Relaxed structures from a DFT study of Sb on As's site at the perfect screw dislocation in GaAs (F-43m)

They can include metastable forms and reference structures, such as a clean host or a free molecule. Learned potentials proposed many of the starting structures, and made any amorphous part.

The defect in the dipole's cell (As287Ga288Sb, charge -2), relaxed in r2SCAN:
576
Lattice="21.2493 -19.6576 2.0034 20.655 19.6576 -2.0062 0 0 16.0337" pbc="T T T"
Ga 30.11 10.246 -0.955
As 13.842 9.336 -0.755
Ga 13.835 6.879 -0.69
As 27.776 9.477 -0.743
As 25.464 6.186 -0.558
Ga 16.153 10.172 -0.602
Ga 23.123 10.263 -0.561
As 16.152 12.63 -0.564
Ga 25.432 13.567 -0.579
As 18.507 6.118 -0.514
Ga 20.815 6.962 -0.49
As 20.809 9.419 -0.529
As 23.115 12.719 -0.499
Ga 18.461 13.472 -0.471
Ga 18.532 3.662 -0.374
As 18.437 15.926 -0.322
Ga 20.737 16.781 -0.285
Ga 40.731 0.399 0.028
As 20.649 19.23 -0.021
Ga 5.726 0.474 0.103
As 25.698 -3.654 0.382
Ga 14.127 -2.959 0.381
Ga 29.876 0.642 0.385
As 5.683 2.925 0.384
Ga 36 3.629 0.442
Ga 28.012 -2.807 0.464
As 33.696 2.771 0.626
Ga 7.988 3.757 0.627
As 11.857 -3.868 0.745
As 7.991 6.209 0.728
As 30.402 -6.951 0.831
Ga 11.819 -6.283 0.796
Ga 31.285 6.974 0.92
Ga 10.328 6.942 1.046
As 10.335 9.404 0.972
As 31.294 9.428 1.001
As 9.465 -6.96 1.143
Ga 32.718 -6.174 1.202
As 28.932 6.289 1.24
Ga 12.669 10.163 1.204
As 32.703 -3.697 1.298
As 12.729 2.782 1.304
Ga 28.935 3.875 1.331
Ga 26.617 10.298 1.305
As 15.018 6.085 1.36
As 17.325 9.376 1.42
As 24.298 9.461 1.428
As 26.621 12.756 1.379
Ga 14.983 13.446 1.427
Ga 7.052 -2.763 1.538
Ga 15.032 3.623 1.5
As 21.992 6.159 1.523
Ga 17.329 6.917 1.467
Ga 24.301 7.006 1.453
Ga 19.637 10.216 1.476
As 19.628 12.671 1.528
Ga 21.939 13.516 1.531
As 4.743 -3.634 1.598
Ga 35.032 -2.932 1.578
As 26.656 2.914 1.588
As 10.699 -0.561 1.654
As 19.713 2.85 1.667
Ga 22.01 3.702 1.66
As 21.905 15.968 1.688
As 34.916 -0.484 1.922
Ga 12.948 0.357 1.867
Ga 19.81 0.4 1.943
Ga 26.571 0.442 1.911
As 17.535 -0.461 1.981
As 24.313 -0.395 1.988
Ga 2.267 0.437 2.016
Ga 37.236 0.373 2.018
As 6.911 -0.327 2.052
As 20.009 -16.808 2.295
Ga 22.314 -15.956 2.307
As 22.198 -3.693 2.286
Ga 17.578 -2.91 2.266
Ga 24.495 -2.836 2.322
As 22.288 -13.501 2.445
As 19.928 -6.991 2.445
Ga 22.234 -6.146 2.445
As 15.285 -3.764 2.396
As 37.178 2.814 2.395
Ga 4.537 3.726 2.406
Ga 17.638 -12.738 2.496
Ga 24.601 -12.663 2.517
As 17.628 -10.284 2.549
As 24.595 -10.202 2.545
Ga 19.941 -9.445 2.494
Ga 15.29 -6.211 2.536
As 15.322 -13.573 2.604
As 26.909 -6.898 2.601
As 29.263 -3.622 2.605
Ga 26.907 -9.355 2.675
Ga 10.634 -2.885 2.674
As 9.174 3.062 2.682
Ga 12.972 -9.467 2.77
As 12.979 -7.025 2.789
Ga 29.242 -6.096 2.777
Ga 32.48 3.662 2.765
Ga 9.016 0.652 2.941
As 32.477 6.122 2.851
Ga 29.99 0.644 2.953
As 11.522 6.118 3.112
Ga 30.113 10.283 3.058
As 33.926 -7.045 3.199
Ga 8.297 -6.073 3.212
Ga 11.534 3.651 3.206
Ga 31.56 -2.914 3.348
As 30.126 3.046 3.282
Ga 13.842 6.912 3.322
Ga 27.771 7.044 3.296
As 13.837 9.374 3.258
As 27.783 9.494 3.288
As 8.319 -3.606 3.389
Ga 16.154 10.187 3.406
Ga 23.123 10.26 3.449
As 16.149 12.645 3.444
Ga 25.433 13.561 3.426
As 18.507 6.115 3.495
As 25.463 6.199 3.456
Ga 20.815 6.96 3.517
As 20.811 9.416 3.479
As 23.118 12.713 3.509
Ga 18.461 13.483 3.54
As 36.222 -3.756 3.566
As 16.229 2.812 3.563
Ga 18.529 3.657 3.635
Ga 25.477 3.743 3.572
Ga 38.525 -2.908 3.701
Ga 3.555 -2.832 3.664
As 23.176 2.893 3.688
As 18.435 15.938 3.689
Ga 20.74 16.79 3.728
As 14.035 -0.493 3.945
As 27.885 -0.327 3.889
Ga 16.316 0.369 3.918
As 38.464 -0.457 3.959
As 3.388 -0.393 3.991
As 20.94 -0.422 3.995
Ga 23.21 0.443 3.971
Ga 40.755 0.399 4.015
As 20.655 19.238 4
Ga 5.663 0.43 4.077
Ga 33.896 0.378 4.056
As 23.478 -16.771 4.291
Ga 18.835 -16.001 4.334
As 18.737 -3.727 4.293
Ga 21.032 -2.872 4.259
As 31.658 -0.561 4.3
Ga 18.762 -6.179 4.441
As 25.69 -3.636 4.39
Ga 14.086 -2.929 4.374
Ga 27.99 -2.765 4.445
As 5.719 2.904 4.385
As 18.808 -13.544 4.479
As 25.763 -13.474 4.528
Ga 21.121 -12.701 4.461
As 21.111 -10.243 4.501
Ga 23.425 -9.401 4.536
As 16.456 -7.021 4.534
As 23.414 -6.942 4.475
Ga 35.99 3.637 4.462
Ga 16.461 -9.471 4.57
Ga 25.727 -6.096 4.563
Ga 14.149 -12.747 4.654
Ga 28.072 -12.637 4.704
As 14.147 -10.297 4.729
As 28.073 -10.187 4.705
As 11.761 -3.644 4.731
As 33.683 2.791 4.655
Ga 8.015 3.825 4.678
As 7.989 6.254 4.747
As 30.412 -6.967 4.844
Ga 11.776 -6.113 4.787
Ga 30.405 -9.425 4.928
Ga 31.279 6.965 4.922
As 10.34 9.405 4.983
As 31.287 9.423 5.002
Ga 10.338 6.941 5.06
As 9.462 -6.915 5.161
Ga 32.763 -6.298 5.19
Ga 12.666 10.174 5.242
As 32.805 -3.879 5.268
As 12.731 2.745 5.3
As 28.954 6.191 5.253
Ga 26.607 10.322 5.318
Ga 9.101 0.471 5.432
Ga 28.943 3.73 5.371
As 15.019 6.075 5.361
As 17.327 9.377 5.424
As 24.296 9.462 5.44
As 26.616 12.772 5.395
Ga 14.983 13.442 5.447
Ga 7.074 -2.795 5.536
Ga 15.018 3.61 5.506
As 21.982 6.161 5.534
Ga 17.326 6.917 5.474
Ga 24.292 7.004 5.467
Ga 19.639 10.218 5.482
As 19.635 12.675 5.532
Ga 21.948 13.523 5.537
As 4.756 -3.649 5.601
Ga 35.075 -2.955 5.586
As 26.633 2.933 5.593
As 19.701 2.85 5.679
Ga 22 3.706 5.67
As 21.927 15.978 5.692
As 35.135 -0.504 5.931
Ga 12.804 0.281 5.888
Ga 19.753 0.397 5.946
Ga 26.714 0.49 5.864
As 17.476 -0.459 5.97
As 6.878 -0.377 6.002
As 24.418 -0.376 5.984
Ga 37.38 0.377 6.021
Ga 2.302 0.432 6.06
As 20.013 -16.81 6.303
Ga 22.318 -15.964 6.317
As 22.206 -3.682 6.301
Ga 17.548 -2.907 6.265
Ga 24.505 -2.82 6.337
As 15.255 -3.752 6.39
As 37.198 2.811 6.395
Ga 4.554 3.713 6.39
As 22.292 -13.508 6.455
Ga 17.635 -12.732 6.508
Ga 24.607 -12.669 6.53
Ga 19.94 -9.438 6.505
As 19.929 -6.983 6.456
Ga 15.274 -6.199 6.536
Ga 22.239 -6.138 6.456
As 15.319 -13.564 6.62
As 17.627 -10.277 6.561
As 24.593 -10.212 6.555
As 26.9 -6.926 6.607
As 29.223 -3.653 6.581
As 9.165 2.799 6.608
Ga 26.91 -9.385 6.685
As 12.956 -7 6.746
Ga 12.96 -9.451 6.751
Ga 29.221 -6.112 6.776
Ga 32.43 3.653 6.795
Ga 10.652 -2.813 6.862
As 31.64 -0.583 6.897
As 10.749 -0.401 6.884
As 32.458 6.116 6.86
As 11.507 6.061 7.115
Ga 30.107 10.27 7.063
Ga 8.288 -6.042 7.238
Ga 31.56 -3.012 7.151
Ga 11.466 3.574 7.165
As 33.917 -7.029 7.256
As 30.116 2.89 7.339
Ga 13.828 6.866 7.323
Ga 27.766 7.043 7.266
As 13.843 9.326 7.257
As 27.776 9.486 7.279
As 8.316 -3.587 7.435
Ga 16.151 10.17 7.414
Ga 25.438 13.579 7.443
As 18.501 6.115 7.504
As 25.462 6.19 7.461
Ga 20.809 6.962 7.529
As 20.808 9.419 7.489
Ga 23.122 10.267 7.457
As 16.154 12.629 7.452
As 23.12 12.724 7.521
Ga 18.464 13.472 7.545
As 36.221 -3.761 7.598
As 16.215 2.798 7.577
Ga 18.509 3.657 7.645
Ga 25.474 3.734 7.606
Ga 38.521 -2.91 7.719
Ga 3.585 -2.824 7.673
As 23.169 2.891 7.694
As 18.444 15.927 7.693
Ga 20.747 16.782 7.727
Ga 33.799 0.332 7.853
Ga 23.214 0.439 7.941
As 14.077 -0.499 7.975
As 38.463 -0.462 8.013
As 3.529 -0.379 8.005
As 20.923 -0.42 7.985
As 27.77 -0.387 7.951
Ga 16.33 0.348 7.958
Ga 40.746 0.399 8.041
As 20.68 19.232 7.982
Ga 5.861 0.462 8.145
As 23.487 -16.773 8.302
Ga 18.844 -15.991 8.343
As 18.717 -3.721 8.296
Ga 21.015 -2.869 8.263
Ga 29.973 0.571 8.288
Ga 18.748 -6.174 8.447
As 25.695 -3.655 8.399
Ga 14.081 -2.929 8.398
As 5.711 2.908 8.401
As 18.812 -13.539 8.485
As 25.774 -13.483 8.54
Ga 21.124 -12.699 8.466
As 21.111 -10.244 8.507
Ga 23.424 -9.406 8.543
As 16.438 -7.012 8.539
As 23.412 -6.95 8.483
Ga 28.007 -2.808 8.476
Ga 35.979 3.61 8.453
Ga 16.447 -9.466 8.577
Ga 25.724 -6.109 8.569
As 33.669 2.736 8.628
Ga 8.048 3.638 8.618
Ga 14.131 -12.738 8.661
Ga 28.087 -12.65 8.746
As 14.125 -10.278 8.73
As 28.081 -10.193 8.73
As 8.021 6.124 8.747
As 30.406 -6.953 8.847
Ga 11.807 -6.198 8.805
As 11.806 -3.785 8.792
Ga 30.413 -9.42 8.939
Ga 31.284 6.969 8.933
As 10.337 9.383 8.986
As 31.29 9.424 9.011
Ga 10.337 6.915 9.056
As 9.465 -6.936 9.162
Ga 32.716 -6.159 9.201
As 28.937 6.265 9.244
Ga 12.667 10.155 9.212
As 32.708 -3.676 9.285
As 12.685 2.719 9.315
Ga 28.948 3.844 9.324
Ga 26.606 10.286 9.325
As 15.001 6.061 9.375
As 17.318 9.366 9.437
As 24.288 9.452 9.446
As 26.607 12.738 9.401
Ga 14.979 13.445 9.44
Ga 14.979 3.588 9.511
As 21.981 6.152 9.541
Ga 17.312 6.904 9.482
Ga 24.291 6.999 9.471
Ga 19.629 10.211 9.493
As 19.623 12.667 9.545
Ga 21.934 13.514 9.547
As 4.775 -3.623 9.626
Ga 35.038 -2.927 9.592
Ga 7.096 -2.731 9.584
As 26.66 2.909 9.597
As 19.694 2.844 9.686
Ga 21.994 3.695 9.679
As 21.903 15.966 9.705
As 10.551 -0.686 9.881
As 34.91 -0.48 9.903
Ga 12.771 0.255 9.896
Ga 26.604 0.438 9.913
As 17.474 -0.461 10.016
As 24.336 -0.394 9.995
Ga 2.311 0.43 10.015
Ga 19.763 0.394 9.971
Ga 37.233 0.375 10.011
As 7.02 -0.302 10.157
As 20.016 -16.809 10.312
Ga 22.324 -15.96 10.326
As 22.195 -3.693 10.299
Ga 17.553 -2.908 10.289
Ga 24.493 -2.834 10.336
As 15.257 -3.751 10.413
As 37.171 2.813 10.406
Ga 4.558 3.716 10.422
As 22.291 -13.504 10.462
Ga 17.626 -12.744 10.511
Ga 24.606 -12.672 10.533
Ga 19.933 -9.446 10.508
As 19.922 -6.991 10.456
Ga 22.23 -6.146 10.458
As 15.308 -13.584 10.613
As 17.62 -10.287 10.561
As 24.597 -10.21 10.561
As 26.911 -6.91 10.616
Ga 15.274 -6.197 10.558
As 29.265 -3.635 10.612
Ga 26.911 -9.368 10.691
Ga 12.964 -9.457 10.781
As 12.961 -7.012 10.793
Ga 29.241 -6.105 10.792
As 9.18 2.967 10.761
Ga 32.473 3.644 10.771
Ga 10.641 -2.854 10.875
Ga 30.023 0.619 10.864
As 32.475 6.109 10.862
As 11.522 6.095 11.135
Ga 30.109 10.25 11.074
As 33.923 -7.051 11.198
Ga 8.278 -6.089 11.237
Ga 11.516 3.621 11.211
Ga 31.57 -2.934 11.336
Ga 9.173 0.581 11.325
As 30.126 3.013 11.279
Ga 13.835 6.903 11.335
Ga 27.773 7.018 11.303
As 13.831 9.368 11.272
As 27.778 9.468 11.3
As 8.308 -3.643 11.447
Ga 16.147 10.182 11.422
Ga 25.42 13.551 11.441
As 18.492 6.101 11.511
As 25.46 6.188 11.468
Ga 20.802 6.95 11.534
As 20.801 9.407 11.496
Ga 23.114 10.251 11.465
As 16.142 12.641 11.46
As 23.106 12.705 11.526
As 36.22 -3.755 11.582
As 16.196 2.787 11.579
Ga 25.479 3.734 11.582
Ga 18.453 13.48 11.555
Ga 38.524 -2.908 11.711
Ga 3.554 -2.833 11.674
As 23.176 2.887 11.7
Ga 18.502 3.642 11.653
As 18.424 15.936 11.705
Ga 20.728 16.788 11.739
As 27.923 -0.332 11.888
As 13.926 -0.508 12.033
As 38.469 -0.455 11.951
As 3.388 -0.394 12.017
As 20.946 -0.427 11.998
Ga 16.238 0.343 11.97
Ga 23.22 0.437 11.975
Ga 33.923 0.375 12.048
Ga 40.759 0.4 12.008
As 20.624 19.237 12.01
Ga 5.666 0.426 12.093
As 31.686 -0.576 12.194
As 23.495 -16.777 12.303
Ga 18.831 -16.002 12.345
As 18.737 -3.731 12.304
Ga 21.031 -2.875 12.273
As 25.693 -3.639 12.4
Ga 14.083 -2.935 12.42
Ga 27.996 -2.772 12.449
As 5.716 2.9 12.42
As 18.803 -13.546 12.491
As 25.77 -13.484 12.542
Ga 21.118 -12.702 12.472
As 21.107 -10.245 12.512
Ga 23.422 -9.404 12.546
As 16.453 -7.025 12.544
As 23.412 -6.945 12.485
Ga 18.76 -6.182 12.455
Ga 35.985 3.632 12.478
Ga 16.457 -9.476 12.584
Ga 25.725 -6.1 12.572
Ga 14.145 -12.756 12.665
Ga 28.088 -12.671 12.705
As 14.143 -10.306 12.735
As 28.078 -10.213 12.714
As 33.677 2.783 12.669
Ga 8.009 3.828 12.694
Ga 11.778 -6.196 12.839
As 11.788 -3.752 12.819
As 7.986 6.254 12.772
Ga 30.405 -9.436 12.939
As 30.41 -6.978 12.859
Ga 31.281 6.944 12.937
As 10.338 9.405 13
As 31.289 9.4 13.019
Ga 10.336 6.943 13.07
As 9.45 -6.955 13.175
Ga 32.768 -6.317 13.194
As 32.811 -3.904 13.264
As 28.957 6.17 13.264
Ga 12.665 10.173 13.257
Ga 26.601 10.297 13.328
As 12.701 2.721 13.357
Ga 28.947 3.708 13.381
As 15.005 6.06 13.381
As 17.318 9.367 13.44
As 26.599 12.745 13.407
Ga 7.051 -2.824 13.541
Ga 15.008 3.588 13.53
As 21.98 6.155 13.547
Ga 17.317 6.905 13.491
Ga 24.291 6.994 13.48
As 24.289 9.45 13.454
Ga 19.631 10.211 13.499
As 19.625 12.669 13.548
Ga 14.978 13.441 13.463
As 4.732 -3.657 13.625
Ga 35.073 -2.951 13.604
As 26.635 2.926 13.605
Ga 21.937 13.517 13.553
As 19.703 2.845 13.688
Ga 22.003 3.7 13.681
As 21.903 15.971 13.708
Ga 8.977 0.596 13.816
As 35.157 -0.495 13.941
Ga 26.735 0.487 13.863
As 17.498 -0.472 13.972
As 24.435 -0.381 13.987
Ga 19.771 0.394 13.952
Ga 37.399 0.376 14.021
As 6.784 -0.406 14.081
Ga 12.831 0.296 14.085
Ga 2.261 0.436 14.061
As 20.013 -16.811 14.311
Ga 22.319 -15.966 14.323
As 22.213 -3.685 14.311
Ga 17.569 -2.917 14.288
Ga 24.512 -2.823 14.35
As 15.278 -3.773 14.408
As 37.201 2.811 14.409
Ga 4.536 3.728 14.406
As 22.289 -13.509 14.465
Ga 17.633 -12.738 14.522
Ga 24.602 -12.671 14.537
Ga 19.941 -9.442 14.519
As 19.933 -6.987 14.468
Ga 22.242 -6.141 14.468
As 15.317 -13.569 14.633
As 17.627 -10.283 14.573
As 24.586 -10.216 14.566
As 26.886 -6.941 14.615
Ga 15.285 -6.221 14.557
As 29.204 -3.689 14.599
Ga 26.902 -9.395 14.686
As 9.148 2.911 14.713
Ga 12.971 -9.497 14.775
As 12.977 -7.057 14.778
Ga 29.204 -6.139 14.789
Ga 32.43 3.647 14.825
Ga 10.619 -3.015 14.891
Sb 31.61 -0.569 14.913
As 32.458 6.11 14.882
As 10.685 -0.582 15.103
As 11.505 6.094 15.141
Ga 8.273 -6.104 15.247
Ga 31.555 -3.141 15.176
Ga 11.48 3.625 15.21
As 33.912 -7.03 15.275
Ga 27.769 7.032 15.278
As 8.271 -3.652 15.444
As 30.1 2.922 15.388
As 36.215 -3.762 15.617
As 16.237 2.806 15.594
Ga 25.479 3.731 15.621
Ga 38.515 -2.909 15.738
Ga 3.553 -2.826 15.683
As 23.175 2.89 15.706
Ga 23.232 0.438 15.945
Ga 33.887 0.381 15.907
As 14.173 -0.516 16.02
As 38.45 -0.461 16.035
As 3.434 -0.382 16.026
As 20.948 -0.424 15.987
As 27.731 -0.386 15.989
Ga 16.415 0.366 15.964
As 23.475 -16.769 16.316
As 18.737 -3.73 16.312
Ga 21.031 -2.872 16.278
Ga 18.845 -15.991 16.354
As 18.814 -13.539 16.5
Ga 21.125 -12.7 16.479
As 21.112 -10.245 16.522
As 23.411 -6.949 16.499
Ga 18.761 -6.183 16.464
As 25.762 -13.47 16.553
Ga 16.455 -9.479 16.594
Ga 23.424 -9.405 16.557
As 16.454 -7.027 16.556
Ga 25.723 -6.109 16.583
Ga 14.137 -12.753 16.683
Ga 28.066 -12.616 16.748
As 28.071 -10.17 16.738
As 14.135 -10.299 16.757
Ga 30.409 -9.415 16.954
